First-principles data

With vdW-DF2, we obtain for VAgGa (P4/nmm, no. 129) a density of states N(E) averaged over approximately E$_{F}$ ± 0.2 eV of 0.518 states/eV per atom.
With BEEF-vdW, we obtain for Ga$_{4}$N$_{3}$As (P3m1, no. 156) a density of states N(E) averaged over approximately E$_{F}$ ± 0.2 eV of 0.126 states/eV per atom.
With DFT (r2SCAN), we obtain for MgZr$_{2}$Ta (Cmmm, no. 65) a density of states N(E) averaged over approximately E$_{F}$ ± 0.2 eV of 0.874 states/eV per atom, a ⟨v$_{F}$⟩ of 2.967 10⁵ m/s, a direction-averaged ω$_{p}$ of 4.014 eV and a directionally averaged resistivity–mean free path product of 14.09 10⁻¹⁶ Ω m².
With DFT (PBEsol), we obtain for SrMnRhP$_{2}$ (I$\bar{4}$m2, no. 119) a density of states N(E) averaged over approximately E$_{F}$ ± 0.2 eV of 0.474 states/eV per atom, a modulus of rigidity (Hill average) of 56.68 GPa, a VRH-averaged elastic modulus E of 140.7 GPa, a single-crystal elastic constant C11 of 226.1 GPa, a single-crystal elastic constant C12 of 81.66 GPa and a single-crystal elastic constant C13 of 58.56 GPa.
Calculations on Sc$_{2}$AgIn (P4/mmm, no. 123) (1 GPa) with DFT-LDA yield a density of states N(E) averaged over approximately E$_{F}$ ± 0.2 eV of 0.895 states/eV per atom and a ⟨v$_{F}$⟩ of 2.764 10⁵ m/s.
With DFT (PBEsol), we obtain for YScIrZn (F-43m) a density of states N(E) averaged over approximately E$_{F}$ ± 0.2 eV of 0.551 states/eV per atom, a ⟨v$_{F}$⟩ of 5.388 10⁵ m/s, a modulus of rigidity (Hill average) of 33.62 GPa, a VRH-averaged elastic modulus E of 91.84 GPa, a single-crystal elastic constant C11 of 157.5 GPa and a single-crystal elastic constant C12 of 92.50 GPa.
Calculations on PdSi$_{2}$ (I4/mcm, no. 140) with hybrid DFT (HSE06) yield a density of states N(E) averaged over approximately E$_{F}$ ± 0.2 eV of 0.293 states/eV per atom.
Calculations on ZrV$_{2}$S$_{3}$Se$_{3}$ (P3m1, no. 156) with r²SCAN+D3(BJ) yield a density of states N(E) averaged over approximately E$_{F}$ ± 0.2 eV of 0.453 states/eV per atom, a spin polarisation of the electronic states near the Fermi level of 77.69 % and a largest atomic spin magnetic moment of 1.315 Bohr magnetons.
Calculations on Ta$_{3}$W$_{2}$ (R$\bar{3}$m, no. 166) with DFT (r2SCAN) yield a density of states N(E) averaged over approximately E$_{F}$ ± 0.2 eV of 0.812 states/eV per atom.
Calculations on ZrTiNi (P4/nmm) with hybrid DFT (HSE06) yield a density of states N(E) averaged over approximately E$_{F}$ ± 0.2 eV of 0.657 states/eV per atom, a modulus of rigidity (Hill average) of 49.74 GPa, a VRH-averaged elastic modulus E of 133.2 GPa, a single-crystal elastic constant C11 of 224.2 GPa, a single-crystal elastic constant C12 of 83.44 GPa and a single-crystal elastic constant C13 of 112.1 GPa.
Calculations on TiTaV2Ge2 (P4mm) with PBEsol+SOC yield a density of states N(E) averaged over approximately E$_{F}$ ± 0.2 eV of 0.485 states/eV per atom.
With DFT (PBEsol), we obtain for AuZn5 (P-62m) (-1.5% biaxial strain in the (0001) plane) a density of states N(E) averaged over approximately E$_{F}$ ± 0.2 eV of 0.233 states/eV per atom, a strain energy per atom of 4.093 meV/atom and an avg. in-plane stress (+ = tension) of -2.297 GPa.
With hybrid DFT (HSE06), we obtain for Co$_{2}$C (Pnnm, no. 58) (-1.2% uniaxial strain parallel to [100]) a density of states N(E) averaged over approximately E$_{F}$ ± 0.2 eV of 0.461 states/eV per atom, a strain energy per atom of 1.099 meV/atom and a uniaxial stress (tension positive) of -3.152 GPa.
With hybrid DFT (HSE06), we obtain for hcp Al (P63/mmc) a density of states N(E) averaged over approximately E$_{F}$ ± 0.2 eV of 0.365 states/eV per atom and a ⟨v$_{F}$⟩ of 16.59 10⁵ m/s.
With revTPSS, we obtain for Ti3MoN2 (Imm2) (remark: doubtful: the average over energy may be far from the value at the Fermi level itself, and can even change the other way) a density of states N(E) averaged over approximately E$_{F}$ ± 0.2 eV of 0.704 states/eV per atom.
With WC, we obtain for ordered W$_{0.5}$Mo$_{0.5}$SiC$_{2}$ (P3m1, no. 156) (+1% uniaxial strain parallel to [0001]) a density of states N(E) averaged over approximately E$_{F}$ ± 0.2 eV of 0.404 states/eV per atom.
With r²SCAN+D3(BJ), we obtain for ordered Ta$_{3}$Te$_{1.5}$S$_{0.5}$ (Amm2, no. 38) (-3% uniaxial strain parallel to [010]) a density of states N(E) averaged over approximately E$_{F}$ ± 0.2 eV of 0.564 states/eV per atom and a uniaxial stress (tension positive) of -6.725 GPa.
With MS-PBEl, we obtain for ZnGeAs$_{2}$ (R3m, no. 160) (same cell size and shape as ZnSnAs$_{2}$) a density of states N(E) averaged over approximately E$_{F}$ ± 0.2 eV of 0.175 states/eV per atom and a ⟨v$_{F}$⟩ of 3.891 10⁵ m/s.
Calculations on SnFe$_{3}$Ge$_{2}$ (P6/mmm, no. 191) with DFT (PBEsol) yield a density of states N(E) averaged over approximately E$_{F}$ ± 0.2 eV of 1.068 states/eV per atom, a spin polarisation of the electronic states near the Fermi level of -65.31 % and a largest atomic spin magnetic moment of 1.209 Bohr magnetons.
With DFT (PBEsol), we obtain for Zn$_{2}$In (Pmmn, no. 59) a density of states N(E) averaged over approximately E$_{F}$ ± 0.2 eV of 0.353 states/eV per atom, a direction-averaged ω$_{p}$ of 9.514 eV and a directionally averaged resistivity–mean free path product of 7.541 10⁻¹⁶ Ω m².
Calculations on Mg$_{4}$IrPtIn$_{2}$ (P$\bar{6}$m2, no. 187) with r²SCAN+SOC yield a density of states N(E) averaged over approximately E$_{F}$ ± 0.2 eV of 0.502 states/eV per atom.
Calculations on Hf$_{4}$NiZn (Cmmm, no. 65) with HISS yield a density of states N(E) averaged over approximately E$_{F}$ ± 0.2 eV of 0.300 states/eV per atom.
With AM05, we obtain for ScGe$_{2}$ (Cmcm, no. 63) a density of states N(E) averaged over approximately E$_{F}$ ± 0.2 eV of 0.411 states/eV per atom.
Calculations on BaCaZn2Ag2 (P-3m1) with DFT (PBEsol) yield a density of states N(E) averaged over approximately E$_{F}$ ± 0.2 eV of 0.612 states/eV per atom, a modulus of rigidity (Hill average) of 13.97 GPa, a VRH-averaged elastic modulus E of 37.75 GPa, a single-crystal elastic constant C11 of 72.58 GPa, a single-crystal elastic constant C12 of 39.97 GPa and a single-crystal elastic constant C13 of 30.59 GPa.